{"formula": "Zr2Ti4VN7", "sg": "Imm2", "case": "C_N defect (site 2 of 7), C doping level: 14.3%", "xc": "r2SCAN meta-GGA", "lattice constant a [Å]": 3.068, "lattice constant b [Å]": 4.368, "lattice constant c [Å]": 21.48, "mean distance from the doped site to its 6 nearest neighbours [Å]": 2.174, "change in volume per atom [%]": 0.985}
{"formula": "HMnCl3", "case": "In_Mn defect in a sheet, 1 out of 6", "xc": "r2SCAN meta-GGA", "remark": "not the ground state", "lattice constant a [Å]": 3.723, "lattice constant b [Å]": 9.114, "height between the outermost atoms [Å]": 5.333, "mean distance from the doped site to its 6 nearest neighbours [Å]": 2.805, "change in area per atom [%]": 1.305}
{"formula": "WSnS4", "sg": "P-3m1", "case": "P substituting for S (site 3 of 4), 1 in 24", "xc": "r2SCAN+D3(BJ)", "lattice constant a [Å]": 3.375, "lattice constant c [Å]": 24.49, "mean distance from the doped site to its 3 nearest neighbours [Å]": 2.441, "change in volume per atom [%]": -0.011}
{"formula": "UPS", "sg": "P4/nmm", "case": "Sb_S defect, Sb doping level: 6.25%", "xc": "DFT (PBEsol)", "lattice constant a [Å]": 3.741, "lattice constant c [Å]": 7.760, "mean distance from the doped site to its 5 nearest neighbours [Å]": 2.896, "change in volume per atom [%]": 1.418}